Computed values

Formula; Symmetry; Case; Theory; Computed E_gap [eV]
(100) Au4Cu surface; I4/m; 9.6 Å thin film; vdW-DF-cx; 0.0